Calculated properties

[r2SCAN+rVV10] Cu2O(100) surface bearing 5.6 bridging OH groups per nm², representing the native oxide of copper, MoCl5 adsorbed on a full inhibitor layer of (dimethylamino)trimethylsilane (bound by SiMe3(NMe2) + H* → SiC3H9* + C2H7N; 2.8 per nm²), less one molecule per cell,, A = 1.43 nm² per cell: d_min(Cl_molecule–Cu_surface) = 2.52 angstrom, d_min(Mo_molecule–O_surface) = 2.21 angstrom, Δz of the precursor's Mo from the undisturbed layer's top heavy atom, positive above it = -1.0 angstrom, adsorbate net charge from Bader analysis = -1.00 e